Calculated properties

Formula	Space group	System	Method	Remark	Result	experiment
GeS₂	P4₂/nmc	-	r²SCAN+D4	-	density 3.39 g/cm³; energy above competing phases 29 meV/atom	GeS2 (orthorhombic, Fdd2): density = 2.94 g/cm³ (287 K)
Mg2B3C	Pmm2	-	r2SCAN	-	formation energy -0.14 eV per atom	-
GeP₂Zn	Pmc2₁	-	r2SCAN	-	hole mass in the heaviest direction 1.10 mₑ; holes' distance to the next band at their edge 0.30 eV; electrons' least distance to the next band, among the states near their edge 0.05 eV; holes' least distance to the next band, among the states near their edge 0.22 eV; distance from the electrons' edge to the other spin's 0.00 eV; distance from the holes' edge to the other spin's 0.00 eV	GeP2Zn (chalcopyrite, I-42d): hole mass = 0.5 m_e
La3MgSb5	P63/mcm	-	r²SCAN+rVV10	-	magnetic moment 0.00 μB per atom	-
K₂O₆TeTi	Fm3̄m	-	r2SCAN	-	volume 11.9 Å³ per atom	-
Sc₂Se₄Zn	Pnma	gap: G0W0, wavelength: 589, thickness: 500	r²SCAN with independent particles and G0W0's gap, where absorption reaches 1 per μm	0.43 eV above the gap	photon energy at which absorption reaches 1 per μm 3.01 eV	-
IrSn	P2₁3	wavelength: 633, thickness: 10	PBEsol	-	least plasma energy over polarisations 1.50 eV; reflectance at 633 nm 55 %; plasmonic quality −ε1/ε2 at 633 nm 0.00; lightness L* 78; redness a* -1; yellowness b* 8	-
Br₃CsV	P6₃/mmc	-	r²SCAN+U+rVV10	-	formation energy -1.62 eV per atom	-
Na₂O₈P₂V	P4bm	-	r²SCAN+U	-	calculated least direct gap 2.66 eV	-
GeNaO₅Ta	C2/c	-	a calculation of effective masses (r²SCAN on HSE06's structure, without spin-orbit coupling)	-	hole mass in the lightest direction 3.57 mₑ; hole mass in the heaviest direction 11.23 mₑ; holes' distance to the next band at their edge 0.22 eV; electrons' least distance to the next band, among the states near their edge 0.46 eV; holes' least distance to the next band, among the states near their edge 0.01 eV	-
AgTmTe2	P-3m1	-	r²SCAN's bands with HSE06's correction to the gap (with spin-orbit coupling)	4f levels left out	calculated band gap with spin-orbit coupling 0.91 eV	-
C₆Ca₂PdSi	P6̄m2	-	PBEsol	-	formation energy -0.35 eV per atom	-
Ca₂Nb₂O₇	Cc	-	HSE06	-	calculated least direct gap 3.21 eV; density 4.43 g/cm³	Ca2Nb2O7 (phase not stated): density = 4.39 g/cm³
Ga4Al6Sn	I4/mmm	-	PBE	-	magnetic moment 0.00 μB per atom	-
Bi₂MoO₆	Fmm2	-	HSE06	-	formation energy -1.53 eV per atom	-
AgBr₃Ge	R3c	-	HSE06	-	calculated band gap 2.66 eV	-